Computed values

When a free-standing 2.19 nm thick (100) film of PtAl intermetallic (P2₁3, No. 198) (18-atomic-layer slab, Al/Pt termination on both sides, each cleaved 0.92 Å above the next Al/Pt layer, in-plane current along the more conductive <100> direction at 300 K) is calculated with PBEsol + non-self-consistent spin-orbit coupling on rescaled r²SCAN geometries (remark: not checked against measurements), the G_ball/W (ΔEF = -0.2 eV) is 6.86 G₀/nm, the G_ball/W (ΔEF = -0.1 eV) is 5.76 G₀/nm, the G_ball/W (ΔEF = +0.1 eV) is 5.29 G₀/nm and the G_ball/W (ΔEF = +0.2 eV) is 6.21 G₀/nm.

We ran rev-vdW-DF2//r²SCAN+rVV10 on the etch step *ReF5 + *F → ReF6(g) (the Re is an adatom, and takes F from the terrace) on Re(0001) + 8.6 F nm⁻² (terrace) (simulation cell with a 1.05 nm² cross-section parallel to the surface) (remark: not checked against measurements) and found that its surface reaction energy before product desorption is 1.25 eV and its energy of reaction forming the adsorbed product, lowest-energy structure found is 1.27 eV.

We ran HSE06 on r²SCAN+rVV10 geometries on Al₀.₇₅Sc₀.₂₅N:Zn (layered hexagonal, planarity enforced, Zn = 6.25% of cations, compensating V_N = 2.08% of N sites) (fully relaxed Al₃₃Sc₁₂Zn₃N₄₇ supercell, one special quasi-random structure) (remark: this method missed its lab check) and found that its computed bandgap energy (counting any defect levels) is 1.7 eV.

We ran B2GP-PLYP-D3(BJ)//ωB97X-D3(BJ) on the gas-phase dissociation CoCl2(NMe3) → CoCl2 + NMe3 (remark: not checked against measurements) and found that its bond dissociation energy (BDE) at 0 K is 1.37 eV.